First-principles data

* monoclinic Mg3SnSSe3 (Cm): OFR2 onset energy of strong light absorption (abs. coeff. 10/μm) 2.225 eV, power reflection coefficient at 589 nm 36.16 %, refractive index at a wavelength of 589 nm 4.008, 589 nm extinction coefficient 0.174, refractive index at a wavelength of 193 nm 1.964, 193 nm extinction coefficient 1.808
* tetragonal CsTl3Cd2Ti2O8 (P-4): mBJ onset energy of strong light absorption (abs. coeff. 10/μm) 3.748 eV, power reflection coefficient at 589 nm 12.44 %, refractive index at a wavelength of 589 nm 2.090, 589 nm extinction coefficient 0.000, refractive index at a wavelength of 193 nm 2.054, 193 nm extinction coefficient 1.136
* Sc3InCr2O12 (Amm2): DD-r²SCANH onset energy of strong light absorption (abs. coeff. 10/μm) 4.136 eV, power reflection coefficient at 589 nm 15.39 %, refractive index at a wavelength of 589 nm 2.291, 589 nm extinction coefficient 0.000, refractive index at a wavelength of 193 nm 1.920, 193 nm extinction coefficient 0.981
* SnSi (P21): SCAN0 onset energy of strong light absorption (abs. coeff. 10/μm) 2.083 eV, power reflection coefficient at 589 nm 51.00 %, refractive index at a wavelength of 589 nm 5.951, 589 nm extinction coefficient 0.515, refractive index at a wavelength of 193 nm 1.004, 193 nm extinction coefficient 2.911